First-principles data

r2SCAN+D3(BJ)-ATM+SOC gives Sc₄AlC₂Sb (space group P6̄m2) (remark: doubtful: it includes the strain energy of another functional's geometry) a formation enthalpy of -0.8 eV atom⁻¹. PBEsol predicts that In4GaN5 (space group I-4) (remark: doubtful: two programs disagree under PBEsol) has a formation enthalpy of -0.1 eV atom⁻¹. PBEsol predicts that Sr₃AlO₄F (space group I4/mcm) has a formation enthalpy of -3.1 eV atom⁻¹. optPBE-vdW gives Fr₅HBr₄ (space group I4/m) a formation enthalpy of -1.6 eV atom⁻¹. LDA gives CsNa₂YCl₆ (space group R3) a formation enthalpy of -2.2 eV atom⁻¹. SCAN+rVV10 predicts that Ti2ZrS5Se (space group P3m1) has a formation enthalpy of -1.6 eV atom⁻¹. r2SCAN+D3(BJ) gives Mg₂AlSi (space group Amm2) (remark: doubtful: it includes the strain energy of another functional's geometry) a formation enthalpy of 0.0 eV atom⁻¹. r2SCAN+rVV10 gives Cs₂SrMgBr₆ (space group Fm3̄m) a formation enthalpy of -2.3 eV atom⁻¹. PBEsol gives CrCu₃ (space group Pm3̄m) a formation enthalpy of 0.3 eV atom⁻¹. PBEsol predicts that Mn2Fe4AlIn5 (space group I4/mmm) has a formation enthalpy of 0.2 eV atom⁻¹. LDA gives Mg₆Hf₂ZrIn₃ (space group C2/m) (remark: doubtful: it includes the strain energy of another functional's geometry) a formation enthalpy of -0.2 eV atom⁻¹. PBEsol predicts that KCdF₂Br (space group P4/mmm) has a formation enthalpy of -2.0 eV atom⁻¹. rSCAN gives WCu₂ (space group P6/mmm) a formation enthalpy of 0.4 eV atom⁻¹. BEEF-vdW predicts that BaSrMgIn (space group F4̄3m) has a formation enthalpy of -0.3 eV atom⁻¹. PBEsol predicts that LiO₄Cl (space group I4̄2m) has a formation enthalpy of -0.7 eV atom⁻¹. Measurements on LiO4Cl (Pnma) find a formation enthalpy of -381 kJ/mol (298.15 K). SCAN+rVV10 gives In₂GaBP₄ (space group Pmm2) (remark: doubtful: it includes the strain energy of another functional's geometry) a formation enthalpy of -0.2 eV atom⁻¹. PET-OMAD-S (machine-learned potential) gives TiCuZnIn (space group Pmmm) a formation enthalpy of -0.1 eV atom⁻¹. PET-OMAD-S (machine-learned potential) gives PtPdPb4 (space group P4/mmm) a formation enthalpy of -0.2 eV atom⁻¹. optB88-vdW predicts that SrZnCuGe₂ (space group I4̄m2) has a formation enthalpy of -0.4 eV atom⁻¹. HSE06 predicts that CrB-type TiB (remark: doubtful: it includes the strain energy of another functional's geometry) has a formation enthalpy of -0.9 eV atom⁻¹. Measurements on TiB (Pnma) find a formation enthalpy of -160.25 kJ/mol (298 K). HSE06 gives SrAgGa₃ (space group I4mm) (remark: doubtful: it includes the strain energy of another functional's geometry) a formation enthalpy of -0.4 eV atom⁻¹. r2SCAN+SOC gives Fr₂LuAgI₂Br₄ (space group I4/mmm) a formation enthalpy of -1.8 eV atom⁻¹. vdW-DF3-opt2 gives Na2TeCl4I2 (space group I4/m) (remark: doubtful: it includes the strain energy of another functional's geometry) a formation enthalpy of -1.2 eV atom⁻¹. SevenNet-0 (machine-learned potential) predicts that K2PdS2 (space group Cmc21) has a formation enthalpy of -0.9 eV atom⁻¹.